Simulation summary

Ge2SiH [P1]
functional: HSE06
calculated electronic band gap: 1.09 eV

GaHg3OF7 [P3m1]
functional: GW (G₀W₀@r2SCAN)
calculated electronic band gap: 3.65 eV

ZrNbS6 [Pm]
functional: r2SCAN
calculated electronic band gap: 0.00 eV

Zr2O3(CNO)2 [P-1]
functional: HSE06
calculated electronic band gap: 4.61 eV